Calculated properties

1. ordered In$_{0.2}$Ga$_{0.2}$Al$_{0.6}$P [P1], neutral Al-site vacancy ($\mathrm{V_{Al}}$) (site 2 of 3), periodic cell with 40 atoms: r²SCAN net magnetic moment of the simulation cell (spin only) 3 μB, largest on-site spin moment 0.398 μB
2. Sr$_4$IrO$_6$ [R-3c], substitutional Ag impurity at the Ir site ($\mathrm{Ag_{Ir}}$), 1/4 substitution: r2SCAN+rVV10 net magnetic moment of the simulation cell (spin only) 6 μB, largest on-site spin moment 0.747 μB
3. Ba2ScSbO6 [Fm-3m], Sn substituting for Sb, 1 in 4: r²SCAN (remark: doubtful) net magnetic moment of the simulation cell (spin only) 0.330 μB, largest on-site spin moment 0.031 μB
4. Sr$_4$N$_2$HBr [R-3m], neutral Sr-site vacancy ($\mathrm{V_{Sr}}$) (3-fold site), periodic cell with 32 atoms: PBEsol net magnetic moment of the simulation cell (spin only) 2 μB, largest on-site spin moment 0.534 μB
5. ordered Ga$_{0.75}$Al$_{0.25}$P$_{0.75}$Sb$_{0.25}$ [R3m], neutral Sb-site vacancy ($\mathrm{V_{Sb}}$), periodic cell with 32 atoms: r²SCAN (remark: doubtful: the moment doesn't fit the electron count, so bands are partly filled on this k-mesh) net magnetic moment of the simulation cell (spin only) 1.221 μB, largest on-site spin moment 0.133 μB
6. MgAg$_2$SnSe$_4$ [I-42m], substitutional As impurity at the Se site ($\mathrm{As_{Se}}$), As doping level: 5%: HISS net magnetic moment of the simulation cell (spin only) 1 μB, largest on-site spin moment 0.396 μB
7. ordered Ga$_{0.75}$Al$_{0.25}$N [P3m1], substitutional C impurity at the N site ($\mathrm{C_{N}}$) (site 8 of 8), C doping level: 4.17%: r²SCAN (remark: doubtful: the moment doesn't fit the electron count, so bands are partly filled on this k-mesh) net magnetic moment of the simulation cell (spin only) 0.870 μB, largest on-site spin moment 0.249 μB
8. Cd6SSeTe4 [P3m1], Sb replacing Te (site 3 of 4), 1 out of 12: r²SCAN (remark: doubtful: the moment doesn't fit the electron count, so bands are partly filled on this k-mesh) net magnetic moment of the simulation cell (spin only) 0.556 μB, largest on-site spin moment 0.130 μB
9. La2Se2HF [P-6m2], neutral La vacancy (next to 3 F), 24-atom cell: LDA (remark: doubtful: the moment doesn't fit the electron count, so bands are partly filled on this k-mesh) net magnetic moment of the simulation cell (spin only) 0.542 μB, largest on-site spin moment 0.068 μB
10. Ba$_4$NiO$_6$ [R-3c], neutral native Ni interstitial ($\mathrm{Ni_{i}}$), periodic cell with 44 atoms: PBEsol net magnetic moment of the simulation cell (spin only) 4 μB, largest on-site spin moment 1.075 μB
11. lithium niobate-type magnesium titanate, substitutional P impurity at the Mg site ($\mathrm{P_{Mg}}$), 1/8 substitution: r2SCAN+rVV10 net magnetic moment of the simulation cell (spin only) 1 μB, largest on-site spin moment 0.183 μB
12. Cs$_2$UO$_4$ (cesium uranate) [Cmmm], neutral U-site vacancy ($\mathrm{V_{U}}$), periodic cell with 28 atoms: SCAN+rVV10 net magnetic moment of the simulation cell (spin only) 6 μB, largest on-site spin moment 0.800 μB
13. orthorhombic barium titanate, substitutional In impurity at the Ti site ($\mathrm{In_{Ti}}$), 1/8 substitution: vdW-DF-C09 (remark: doubtful) net magnetic moment of the simulation cell (spin only) 0.004 μB, largest on-site spin moment 0.001 μB
14. 2H-silicon carbide [P6$_3$mc], substitutional Ir impurity at the Si site ($\mathrm{Ir_{Si}}$), Ir doping level: 6.25%: r²SCAN net magnetic moment of the simulation cell (spin only) 1 μB, largest on-site spin moment 0.282 μB
15. Yb2RuH6 [Fm-3m], neutral Yb vacancy, 36-atom cell: r²SCAN (remark: 4f levels left out; 4f moments left out) net magnetic moment of the simulation cell (spin only) 2 μB, largest on-site spin moment 0.438 μB
16. ScPS$_4$ (scandium thiophosphate), substitutional Pb impurity at the Sc site ($\mathrm{Pb_{Sc}}$) in a sheet, 1/6 substitution: r²SCAN net magnetic moment of the simulation cell (spin only) 1 μB, largest on-site spin moment 0.128 μB
17. ordered Hg$_{0.375}$Zn$_{0.625}$S$_{0.75}$Se$_{0.25}$ [P3m1], neutral Hg-site vacancy ($\mathrm{V_{Hg}}$) (site 1 of 3), periodic cell with 48 atoms: PBEsol (remark: doubtful) net magnetic moment of the simulation cell (spin only) 0.178 μB, largest on-site spin moment 0.022 μB
18. wurtz-stannite MgCu$_2$SiS$_4$, substitutional Br impurity at the S site ($\mathrm{Br_{S}}$) (site 2 of 3), 1/16 substitution: r2SCAN+D3(BJ)-ATM net magnetic moment of the simulation cell (spin only) 1 μB, largest on-site spin moment 0.277 μB
19. zircon-type yttrium orthovanadate, substitutional Al impurity at the vanadium site ($\mathrm{Al_{V}}$), 1/6 substitution: r²SCAN net magnetic moment of the simulation cell (spin only) 2 μB, largest on-site spin moment 0.376 μB
20. ZnAl$_2$Te$_4$ (zinc aluminum telluride) [P-42m], substitutional Ni impurity at the Al site ($\mathrm{Ni_{Al}}$), 1/8 substitution: HSE06 net magnetic moment of the simulation cell (spin only) 3 μB, largest on-site spin moment 1.404 μB
21. MnPt$_2$Se$_6$, neutral Se-site vacancy ($\mathrm{V_{Se}}$) (next to 1 Mn and 2 Pt) in a sheet, periodic cell with 27 atoms: r2SCAN+rVV10 (remark: doubtful: the moment doesn't fit the electron count, so bands are partly filled on this k-mesh) net magnetic moment of the simulation cell (spin only) 9.5 μB, largest on-site spin moment 3.801 μB
22. MgAl$_{10}$O$_{16}$ [R3m], neutral Mg antisite on the Al site ($\mathrm{Mg_{Al}}$) (site 3 of 6), periodic cell with 27 atoms: OFR2 net magnetic moment of the simulation cell (spin only) 0.999 μB, largest on-site spin moment 0.114 μB
23. Pb3TiSn2O9 [P3m1], neutral Sn vacancy (site 1 of 2), 30-atom cell: r²SCAN (remark: doubtful: the moment doesn't fit the electron count, so bands are partly filled on this k-mesh) net magnetic moment of the simulation cell (spin only) 2.559 μB, largest on-site spin moment 0.717 μB
24. SrZrO3 [Pnma], Ge substituting for O (site 1 of 2), 1 in 24: r2SCAN+rVV10 net magnetic moment of the simulation cell (spin only) 2 μB, largest on-site spin moment 0.711 μB